Within r2SCAN+rVV10, the (010) surface plane of La2UTc2 (C2/c) is found to have a surface energy of 1.24 J/m². The (10-1) surface of Hf3ZrN2 (C2/m) was studied in r²SCAN, where its surface energy equals 1.77 J/m². The (110) surface plane of Mn3Pd7 (C2/m) was studied in r2SCAN+rVV10, where its surface energy equals 2.09 J/m². The (114) surface plane of TaCo2Al5 (I4/mmm) (no spin) was studied in r²SCAN, where its surface energy equals 2.03 J/m². Within r²SCAN, the (110) surface plane of NaBa3Ti5Ta3O21 (Cmc21) is found to have a surface energy of 1.04 J/m². Within r²SCAN, the (211) surface plane of ZrNbFe4 (F-43m) is found to have a surface energy of 2.56 J/m². The (111) surface of CsTlMnCl4 (P4/nmm) was studied in r2SCAN+U+rVV10, where its surface energy equals 0.31 J/m². Within r2SCAN+rVV10, the (10-11) surface plane of HgGaSbTe (R3m) is found to have a surface energy of 0.54 J/m².